DFT (r2SCAN) gives the Al-In compound AlIn (P4/mmm, no. 123) a c-axis resistivity–mean free path product of 5.131 10⁻¹⁶ Ω m². DFT (PBEsol) gives rutile O₂Ru a c-axis resistivity–mean free path product of 11.11 10⁻¹⁶ Ω m². DFT (PBE) predicts that Al (I4/mmm, no. 139) has a c-axis resistivity–mean free path product of 5.031 10⁻¹⁶ Ω m². DFT (PBEsol) gives hcp Zn a c-axis resistivity–mean free path product of 8.777 10⁻¹⁶ Ω m². DFT (PBE) gives the Ru-Al compound RuAl (R3̄m, no. 166) a c-axis resistivity–mean free path product of 5.752 10⁻¹⁶ Ω m². DFT (PBEsol) gives the Li-Cu compound LiCu (P4/mmm, no. 123) a c-axis resistivity–mean free path product of 8.753 10⁻¹⁶ Ω m². DFT (PBEsol) gives TiC (I4/mmm) a c-axis resistivity–mean free path product of 24.07 10⁻¹⁶ Ω m². LAK gives the Ru-Pd compound RuPd (P4/mmm, no. 123) a c-axis resistivity–mean free path product of 4.215 10⁻¹⁶ Ω m² and an alloy formation energy referenced to the Fm3̄m phases of palladium and ruthenium of 270.3 meV/atom. DFT (PBE) predicts that CuIr (P4/mmm) has a c-axis resistivity–mean free path product of 5.904 10⁻¹⁶ Ω m². DFT (PBE) gives the Ir-Pt compound IrPt (P4/mmm, no. 123) a c-axis resistivity–mean free path product of 3.642 10⁻¹⁶ Ω m². DFT (PBE) gives bct In a c-axis resistivity–mean free path product of 7.880 10⁻¹⁶ Ω m². DFT (PBE) gives the Co-Ni-Al compound Co₂NiAl₃ (P3̄m1, no. 164) a c-axis resistivity–mean free path product of 11.42 10⁻¹⁶ Ω m² and an E_mix (ref. NiAl and CoAl, both Pm3̄m) of 21.69 meV/atom.